Simulation summary

ZnCdMg2Te4 (I-42m) / r2SCAN / directionally averaged hole effective mass (harmonic mean): 0.346 mₑ
K2AgF3 (P-3m1) / HSE06 (remark: doubtful) / directionally averaged hole effective mass (harmonic mean): 8.616 mₑ
aluminum monoxide (P41212), on the lattice of GaO / LDA / directionally averaged hole effective mass (harmonic mean): 2.322 mₑ
C6H5NS3 (P21/m), at 1 GPa / r2SCAN+D3(BJ) (remark: doubtful) / directionally averaged hole effective mass (harmonic mean): 3.271 mₑ
PbWO4 (P213) / PBEsol / directionally averaged hole effective mass (harmonic mean): 4.280 mₑ
SnCa4GeS6 (C2/m) / LDA (remark: doubtful) / directionally averaged hole effective mass (harmonic mean): 0.321 mₑ
Ca3La3As2PS3 (Cm), on the lattice of Ca3Y3As2PS3 / r2SCAN / directionally averaged hole effective mass (harmonic mean): 0.579 mₑ
α-quartz silica (P3221), +4.5% shear strain between [0001] and [11-20] / PBEsol (remark: doubtful) / directionally averaged hole effective mass (harmonic mean): 3.309 mₑ